Simulation summary

amorphous InGaZnO4, 24 In atoms, defect-free, quenched sample 6 | r2SCAN with semicore states (remark: such values missed their lab check, which had only other elements; a learned potential made the glass) | average absolute nuclear quadrupole coupling constant C_Q of ¹¹⁵In across all sites 208 MHz | average absolute nuclear quadrupole coupling constant (C_Q) of ¹¹⁵In for the 7 sites with 5-fold oxygen coordination 234 MHz | average absolute nuclear quadrupole coupling constant (C_Q) of ¹¹⁵In for the 16 sites with 6-fold oxygen coordination 189 MHz
amorphous In-Ga-Zn oxide (In:Ga:Zn = 3:1:2), defect-free | r2SCAN with semicore states (remark: such values missed their lab check, which had only other elements; a learned potential made the glass) | mean absolute ¹¹⁵In quadrupolar coupling constant C_Q averaged over 7 quenched samples 224 MHz | lower end of the range of mean ¹¹⁵In C_Q magnitudes across 7 quenched samples 209 MHz | largest site-averaged ¹¹⁵In C_Q magnitude among 7 quenched models 240 MHz | scatter (1σ) of the mean size of the quadrupole coupling C_Q of ¹¹⁵In (over 7 quenched samples) 12 MHz